DFT results

Calculations on a free-standing (001) slab of polar orthorhombic (Pca21) Hf0.5Zr0.5O2 with 6 cation layers (polar axis c, Hf and Zr in alternate planes, 1×2 cell, with 2 × (OH⁻ added on the positive face and H⁺ added on the negative face), doped with 1 N for O and 1 F for O per 53 Å² cell, dopants in the outermost cation layer at the polarization's negative face) with one-shot HSE06 on r2SCAN+rVV10 orbitals and geometries (remark: the same calculation in r2SCAN+rVV10 missed its lab check) yield a segregation energy from the film's middle (negative if favorable) of -1.578 eV per N.